DFT results

Calculations on monoclinic InGaO3 (space group Cm) (uniaxial strain ε = -1% along [010]) with r²SCAN (remark: doubtful: it includes the strain energy of another functional's geometry) yield an elastic strain energy of 0.493 meV/atom.